Simulation summary

HfZrO4 (Pc), Au on Hf's site, net spin 1 μB at charge -2 and 0 μB at charge -3 / r2SCAN + one-dimensional multiphonon theory with HSE06 coupling (remark: it has rearranged away from the named sites; one vibration describes it poorly; depends on where the coupling is taken; such values missed their lab check badly, and real capture can be far faster) / direct multiphonon capture cross-section at 300 K (electron capture at charge -2) 1.8e-19 cm²
aminated m-HfO2(001) with 3.8 bridging NH2/nm² and 3.8 bridging OH/nm², O atom (bonded to C) of intact adsorbed CO2, coverage = 0.95/nm2 / PBEsol ΔSCF on r2SCAN+rVV10 geometries (remark: its lab check passed, but had no case like this; the surface is metastable, as it has a lower form; at best metastable, as a reacted form is lower) / core-level O 1s binding energy (from the vacuum level of the adsorbate-free surface, calibrated to one measured line) 535.70 eV / core-level O 1s binding-energy shift (relative to the substrate's own line) 0.89 eV